Computed values

Calculations on N [Cmcm, no. 63] with rev-vdW-DF2 yield an effective mass of electrons of 1.99 mₑ.
With r2SCAN, we obtain for CaCl6SbTl [P312, no. 149] (using the CsCaSbCl6 cell parameters) an effective mass of electrons of 1.35 mₑ.